Q: What does LAK ΔSCF on r²SCAN geometries give for an O atom (neighbours Zn at 1.94 Å (which has 4 O), In at 2.14 Å (5 O), In at 2.14 Å (5 O), In at 2.34 Å (7 O)) in a-InGaZnO4 (defect-free, melt-quenched sample 7) (remark: not checked against measurements; a learned potential made the glass)?
A: The core-level O 1s binding-energy shift (relative to its element's mean in the defect-free film) is -0.26 eV.